Calculated properties

1. hydroxylated MgO(111), with 13.1 bridging OH per nm², recoil ejection of Mg from the surface, Mg atom 2.02 Å below the topmost atom, with 6 Mg-O bonds to the surface, 22.13 eV recoil along the outward surface normal, 0.91 nm² cell, 0 K, single trajectory: r2SCAN molecular dynamics height gained by the magnesium atom after 33.73 fs 3.56 angstrom, height gained by the magnesium atom after 40.17 fs 4.04 angstrom, height gained by the magnesium atom after 48.38 fs 4.57 angstrom, height gained by the magnesium atom after 55.83 fs 5.01 angstrom, height gained by the magnesium atom after 66.33 fs 5.58 angstrom, height gained by the magnesium atom after 75.33 fs 6.02 angstrom